| crystal | symmetry | system | theory | remark | result |
|---|---|---|---|---|---|
| ferroelectric orthorhombic HfO2 | - | Si_{Hf}–Si_{Hf} center, charge -1, spin 1/2, about C1 symmetry, nucleus: Si with 3 O at 1.65 to 1.69 Å, part of the defect and with the most spin | DD-PBE0 on HSE06 geometries | this charge is never the stable one; the electron may be partly the host's own | Voronoi spin population of the atom 0.610 electrons |
| β-Ga2O3 | C2/m | C on O's site next to interstitial Li, charge 0, spin 1/2, on the O site with 4 Ga at a mean 2.01 Å, about C1 symmetry, nucleus: Ga with 3 O at 1.82 to 1.94 Å, 1 C at 1.92 Å and 1 Li at 2.33 Å, 1.92 Å from the atom with the most spin | PBEsol on HSE06 geometries | this charge is never the stable one | Voronoi spin population of the atom 0.008 electrons |
| sapphire (Al2O3) | - | Si_{Al}–Ca_{Al} center, charge -1, spin 1/2, about C1 symmetry, nucleus: Si with 3 O at 1.67 to 1.75 Å, part of the defect and with the most spin | r²SCAN on HSE06 geometries | this charge is never the stable one | Voronoi spin population of the atom 0.517 electrons |
| wurtzite AlN | P63mc | Ca on Al's site next to Ti on Al's site, charge -1, spin 1/2, about Cs symmetry, nucleus: Ti with 4 N at 1.90 to 2.05 Å, part of the defect and with the most spin | PBEsol on HSE06 geometries | - | Voronoi spin population of the atom 0.785 electrons |
| GaP | - | V_{P}–Zn_{Ga} center, charge +1, spin 1/2, about C3v symmetry, nucleus: P with 4 Ga at 2.36 Å, 5.79 Å from the atom with the most spin, mean of 6 alike | r²SCAN on HSE06 geometries | this charge is never the stable one | Voronoi spin population of the atom 0.005 electrons |
| zinc-blende GaAs | F-43m | As on Ga's site next to interstitial H, charge 0, spin 1/2, about C3v symmetry, nucleus: As with 3 Ga at 2.43 Å, 4.06 Å from the atom with the most spin | PBEsol on HSE06 geometries | this charge is never the stable one | Voronoi spin population of the atom 0.074 electrons |
| α-quartz SiO2 | P3221 | Ga on Si's site next to Mg on Si's site, charge 0, spin 1/2, about C1 symmetry, nucleus: Si with 4 O at 1.58 to 1.72 Å, 2.42 Å from the atom with the most spin | PBEsol on HSE06 geometries | - | Voronoi spin population of the atom 0.004 electrons |
| C | Fd-3m | Co on C's site, charge 0, spin 1/2, about C2v symmetry, nucleus: C with 4 C at 1.52 to 1.55 Å, 3.91 Å from the atom with the most spin, mean of 2 alike | r²SCAN on HSE06 geometries | - | Voronoi spin population of the atom 0.025 electrons |
| 3C-SiC | - | V_{C}–P_{Si} center, 3C polytype, charge +2, spin 1/2, about C3v symmetry, nucleus: Si with 4 C at 1.87 to 1.91 Å, 3.03 Å from the atom with the most spin, mean of 3 alike | PBEsol on HSE06 geometries | - | Voronoi spin population of the atom 0.018 electrons |
| monoclinic ZrO2 | - | La_{Zr}–Cl_{O} center, charge -1, spin 1/2, on the O site with 3 Zr at a mean 2.09 Å, about C1 symmetry, nucleus: La with 6 O at 2.24 to 2.47 Å and 1 Cl at 2.78 Å, part of the defect, 3.66 Å from the atom with the most spin | r²SCAN on HSE06 geometries | - | Voronoi spin population of the atom 0.003 electrons |
| hexagonal La2O3 | P-3m1 | F on O's site next to Si on La's site, charge +1, spin 1/2, on the O site with 6 La at a mean 2.73 Å, about C1 symmetry, nucleus: F with 5 La at 2.55 to 2.89 Å, part of the defect, 2.73 Å from the atom with the most spin | r²SCAN on HSE06 geometries | this charge is never the stable one; the cell is far too small for this state | Voronoi spin population of the atom 0.002 electrons |
| Ge | - | O_{i}–N_{Ge} center, at the measured lattice, charge 0, spin 1/2, about C1 symmetry, nucleus: Ge with 4 Ge at 2.45 Å, 6.17 Å from the atom with the most spin | PBEsol on HSE06 geometries | - | Voronoi spin population of the atom 0.019 electrons |
| alpha-quartz GeO2 | - | F_{O}–F_{O} center, charge +1, spin 1/2, about C1 symmetry, nucleus: Ge with 4 O at 1.73 to 1.74 Å, 3.39 Å from the atom with the most spin | HSE06 | this charge is never the stable one | Voronoi spin population of the atom 0.017 electrons; s-projected spin magnetization within the atom's PAW sphere 0.009 electrons; p-orbital spin population in the atom's PAW sphere 0.013 electrons; d-orbital spin population in the atom's PAW sphere 0.002 electrons |
| HfSiO4 | I41/amd, tetragonal | Si_{Hf}–Si_{Hf} center, charge +3, spin 3/2, about C1 symmetry, nucleus: Si with 4 O at 1.60 to 1.67 Å, part of the defect, 4.03 Å from the atom with the most spin | PBEsol on HSE06 geometries | - | Voronoi spin population of the atom 0.000 electrons |
| zinc blende BN | - | V_{N}–Si_{B} center, charge -1, spin 1/2, about C1 symmetry, nucleus: Si with 3 N at 1.89 to 1.97 Å and 3 B at 2.00 to 2.14 Å, part of the defect, 2.14 Å from the atom with the most spin | DD-PBE0 on HSE06 geometries | - | Voronoi spin population of the atom 0.188 electrons |
| ordered Hf0.5Zr0.5O2 | Pc, monoclinic | W_{Hf} defect, polar orthorhombic phase, Hf and Zr in alternate (001) planes, charge -2, spin 1, about C1 symmetry, nucleus: W with 6 O at 2.07 to 2.28 Å and 1 Zr at 2.87 Å, part of the defect and with the most spin | HSE06 | this charge is never the stable one | Voronoi spin population of the atom 1.616 electrons; s-projected spin magnetization within the atom's PAW sphere 0.090 electrons; p-orbital spin population in the atom's PAW sphere 0.003 electrons; d-orbital spin population in the atom's PAW sphere 1.485 electrons |
| Si | - | Co_{i}–In_{Si} center, charge 0, spin 1, about C3v symmetry, nucleus: In with 4 Si at 2.47 to 2.59 Å and 1 Co at 2.57 Å, part of the defect, 2.57 Å from the atom with the most spin | HSE06 | - | Voronoi spin population of the atom 0.044 electrons; s-projected spin magnetization within the atom's PAW sphere 0.001 electrons; p-orbital spin population in the atom's PAW sphere 0.049 electrons; d-orbital spin population in the atom's PAW sphere -0.005 electrons |